At the DFT (PBEsol) level, Cs substituting for Rb in Rb2HfF6 [P-3m1] (1 in 6) shows a substitution energy of -0.05 eV.
According to DFT (PBEsol), aluminum-site cadmium (site 2 of 2) in tetragonal ordered Sc₃In₀.₂₅Al₀.₇₅ [#123] (1 of 6 replaced) has a substitution energy of 0.44 eV.
At the r2SCAN+rVV10 level, antimony-site lead (next to 1 Co, 1 Rh and 2 Sb) in rhombohedral RhCo₃Sb₁₂ [#148] (1 of 24 replaced) (remark: doubtful: it includes the strain energy of another functional's geometry) shows a substitution energy of 0.87 eV.
According to PET-OMat-S (machine-learned potential), platinum-site gold in rhombohedral Hf₂PtNiSi₂ [#160] (1 of 4 replaced) has a substitution energy of 1.78 eV.
At the DFT (PBEsol) level, manganese-site indium in cubic manganese aluminum (MnAl) [#221] (1 of 16 replaced) shows a substitution energy of 1.96 eV.
According to hybrid DFT (HSE06), aluminum-site tin in tetragonal LaAg₃Al [#107] (1 of 5 replaced) has a substitution energy of -0.59 eV.
At the r2SCAN+rVV10 level, Mg substituting for Hf in cubic Hf3N4 [I-43d] (1 in 24) shows a substitution energy of 4.69 eV.
According to DFT (r2SCAN), aluminum-site iron (site 2 of 2) in rhombohedral Al₄Zr₂C₅ [#166] (1 of 12 replaced) has a substitution energy of 2.17 eV.
According to hybrid DFT (HSE06), oxygen-site nitrogen in rhombohedral La₃GaO [#166] (1 of 7 replaced) has a substitution energy of 2.52 eV.
At the DFT (r2SCAN) level, nickel-site zinc in 2H-barium nickelate [#194] (1 of 6 replaced) shows a substitution energy of 1.99 eV.
According to MACE-MPA-0 (machine-learned potential), tantalum-site niobium in tetragonal TiTaIr₂ [#123] (1 of 8 replaced) has a substitution energy of 0.05 eV.
According to optPBE-vdW, Si substituting for Ge in Nb2BGe [P63/mmc] (1 in 8) (remark: doubtful) has a substitution energy of 0.01 eV.
According to OFR2, niobium-site tantalum (6-fold site) in triclinic NbSeO₅ [#1] (1 of 4 replaced) (remark: doubtful: it includes the strain energy of another functional's geometry) has a substitution energy of -0.47 eV.
At the r2SCAN+D3(BJ)-ATM level, carbon-site boron (site 2 of 5) in orthorhombic Si₈C₇Ge [#25] (1 of 14 replaced) shows a substitution energy of 0.33 eV.
According to PET-OMat-S (machine-learned potential), silicon-site palladium in Cr3Si-type Nb₃Si (1 of 8 replaced) has a substitution energy of 0.92 eV.
According to DFT (r2SCAN), selenium-site antimony in chalcopyrite copper indium diselenide (1 of 16 replaced) has a substitution energy of 1.49 eV.
At the DFT (r2SCAN) level, zirconium-site sodium in orthorhombic ZrPd₃Ge₂ [#26] (1 of 4 replaced) shows a substitution energy of 1.51 eV.
According to hybrid DFT (HSE06), Ga substituting for Al (site 1 of 2) in D022 VAl3 [I4/mmm] (1 in 27) has a substitution energy of 0.12 eV.
At the r2SCAN+rVV10+SOC level, sulfur-site antimony (site 3 of 5) in triclinic Zn₇S₅Te₂ [#1] (1 of 10 replaced) (remark: doubtful: it includes the strain energy of another functional's geometry) shows a substitution energy of 3.04 eV.
According to PET-MAD-S 1.6 (machine-learned potential), yttrium-site aluminum in hexagonal YAuO₂ [#194] (1 of 8 replaced) has a substitution energy of 3.01 eV.
At the PET-OMat-S+D3(BJ) (machine-learned potential) level, strontium-site rubidium in cubic strontium aluminum niobate (Sr₂AlNbO₆) [#225] (1 of 8 replaced) shows a substitution energy of 4.09 eV.
According to PET-OMat-S (machine-learned potential), Sb substituting for As (4-fold site) in Ca2Cu4GeAs3 [C222] (1 in 9) has a substitution energy of 0.38 eV.
According to DFT (r2SCAN), carbon-site nitrogen (next to 3 Hf and 3 W) in rhombohedral Hf₂Nb₂WC₅ [#160] (1 of 20 replaced) has a substitution energy of -1.27 eV.
According to SG4, sulfur-site tellurium in trigonal HfZrCS [#164] (1 of 8 replaced) (remark: doubtful: it includes the strain energy of another functional's geometry) has a substitution energy of 2.71 eV.
According to hybrid DFT (HSE06), bromine-site iodine (1-fold site) in tetragonal rubidium hexabromotellurate (Rb₂TeBr₆) [#87] (1 of 24 replaced) (remark: doubtful: it includes the strain energy of another functional's geometry) has a substitution energy of 0.41 eV.
At the DFT (r2SCAN) level, gallium-site magnesium in orthorhombic ScZnGaO₄ [#74] (1 of 4 replaced) shows a substitution energy of 0.44 eV.
At the r2SCAN+SOC level, zirconium-site tantalum (site 3 of 3) in orthorhombic HfZr₅In₆ [#71] (1 of 15 replaced) (remark: doubtful: it includes the strain energy of another functional's geometry) shows a substitution energy of 1.22 eV.
At the r2SCAN+D3(BJ) level, rhodium-site iridium in cubic TaNbMoRh [#216] (1 of 8 replaced) shows a substitution energy of -0.42 eV.
At the DFT (r2SCAN) level, copper-site zinc in trigonal Rh₂Cu [#164] (1 of 9 replaced) shows a substitution energy of -0.77 eV.
At the DFT (r2SCAN) level, Si substituting for Zn in zinc-blende ZnS [F-43m] (1 in 16) shows a substitution energy of 3.58 eV.
According to MACE-MPA-0 (machine-learned potential), zinc-site gallium in tetragonal Ta₂MoZn [#123] (1 of 8 replaced) has a substitution energy of -0.49 eV.
According to r2SCAN+D3(BJ)-ATM, selenium-site sulfur in tetragonal Cs₂NbSeCl₅ [#107] (1 of 4 replaced) has a substitution energy of -0.47 eV.